{"compound": "RbLiS", "space_group": "P4/nmm", "method": "AFQMC on cohesion (against r2SCAN+rVV10)", "auxiliary-field quantum Monte Carlo correction to the cohesive energy [eV/atom]": -0.01}
{"compound": "Li2Mg3Si2", "space_group": "R3m", "method": "AFQMC on cohesion (against r2SCAN)", "auxiliary-field quantum Monte Carlo correction to the cohesive energy [eV/atom]": -0.01}
{"compound": "Li2AgF3", "space_group": "P-3m1", "method": "AFQMC on cohesion (against r2SCAN+rVV10)", "auxiliary-field quantum Monte Carlo correction to the cohesive energy [eV/atom]": -0.12}
{"compound": "CdGaSbS", "space_group": "R3m", "method": "AFQMC on cohesion (against r2SCAN)", "auxiliary-field quantum Monte Carlo correction to the cohesive energy [eV/atom]": 0.12}
{"compound": "indium fluoride (InF3)", "space_group": "R-3c", "method": "AFQMC on cohesion (against r2SCAN)", "auxiliary-field quantum Monte Carlo correction to the cohesive energy [eV/atom]": -0.01}
{"compound": "sinoite (disilicon dinitride oxide)", "method": "AFQMC on cohesion (against r2SCAN)", "auxiliary-field quantum Monte Carlo correction to the cohesive energy [eV/atom]": 0.05}
{"compound": "Al2Te2Se", "space_group": "Imm2", "method": "AFQMC on cohesion (against r2SCAN)", "auxiliary-field quantum Monte Carlo correction to the cohesive energy [eV/atom]": 0.09}
{"compound": "Mg3WN4", "space_group": "Pmn21", "method": "AFQMC on cohesion (against r2SCAN)", "auxiliary-field quantum Monte Carlo correction to the cohesive energy [eV/atom]": 0.03}
{"compound": "CuGaSiSe4", "space_group": "I-4", "method": "AFQMC on cohesion (against r2SCAN+rVV10)", "auxiliary-field quantum Monte Carlo correction to the cohesive energy [eV/atom]": -0.10}
{"compound": "scheelite-type rubidium periodate", "method": "AFQMC on cohesion (against r2SCAN)", "auxiliary-field quantum Monte Carlo correction to the cohesive energy [eV/atom]": -0.01}
{"compound": "ordered In0.5Al0.5BO3", "space_group": "R-3", "method": "AFQMC on cohesion (against r2SCAN)", "auxiliary-field quantum Monte Carlo correction to the cohesive energy [eV/atom]": -0.02}
{"compound": "Sr2ZnN2", "space_group": "I4/mmm", "method": "AFQMC on cohesion (against r2SCAN+rVV10)", "auxiliary-field quantum Monte Carlo correction to the cohesive energy [eV/atom]": -0.26}
{"compound": "mercury(II) molybdate (HgMoO4)", "space_group": "C2/c", "method": "AFQMC on cohesion (against r2SCAN)", "auxiliary-field quantum Monte Carlo correction to the cohesive energy [eV/atom]": 0.02}
{"compound": "cubic magnesium germanide", "method": "AFQMC on cohesion (against r2SCAN)", "auxiliary-field quantum Monte Carlo correction to the cohesive energy [eV/atom]": -0.05}
{"compound": "CaZnF4", "space_group": "I41/a", "method": "AFQMC on cohesion (against r2SCAN)", "auxiliary-field quantum Monte Carlo correction to the cohesive energy [eV/atom]": -0.08}
{"compound": "ordered Ga0.5Al0.5N", "space_group": "Pmc2_1", "method": "AFQMC on cohesion (against r2SCAN)", "auxiliary-field quantum Monte Carlo correction to the cohesive energy [eV/atom]": 0.08}